First-principles data

Formula & Space group & System & Method & Remark & Result \\
\hline
KRh₂As₂(100) surface & I4/mmm & 7.9-Å-thick slab & MS0 & - & density of electronic states g(E) within roughly 0.2 eV on either side of the Fermi level 0.670 states/eV per atom \\
Hf₂ZrNbN₄ & P4/mmm & neutral Nb monovacancy, simulation box of 32 atoms & r2SCAN meta-GGA & - & average nearest-neighbor outward relaxation at the defect site 0.045 Å; largest atomic shift in the host crystal 0.050 Å \\
La2PdCuGe2 & P-6m2 & neutral Pd interstitial, 24-atom cell, from the pure elements & r2SCAN meta-GGA & - & ΔEf 0.64 eV \\
Sc6RuGe2 & P-62m & (10-10) surface, 12.5 Å film & HSE06 hybrid DFT & - & WF 2.87 eV \\
Cu₂CrSe₄ & - & free-standing 2D crystal & r2SCAN meta-GGA & - & CBM depth below vacuum 4.86 eV \\
InGaO₂(11-20) surface & R-3m & 6.0-Å-thick slab & HSE06 hybrid DFT & - & calculated band-gap energy 0.16 eV \\
VFe₈Pd₃ & Pmmm & - & r2SCAN meta-GGA & doubtful & magnetic moment per atom 1.75 Bohr magnetons per atom \\
CaPd₂SiP(100) surface & I4mm & 4.1-Å-thick slab & DFT (PBEsol) & - & mean NN distance 2.413 Å; separation of the film's two opposite outermost atomic planes 2.733 Å; minimum nearest-neighbour distance 2.297 Å \\